Calculated properties

According to PBE, the (111) surface of diamond cubic Si in Fd-3m (12.6 Å film, hydrogen-capped) has an E_surf with the bulk solid and H2 molecules as reference states of 0.110 J/m².